## MoFe2B [Cmcm]
DFT-r2SCAN results
mean Bader atomic volume of molybdenum: 13.5 Å^3
mean Bader atomic volume of iron: 10.3 Å^3
mean Bader atomic volume of boron: 8.7 Å^3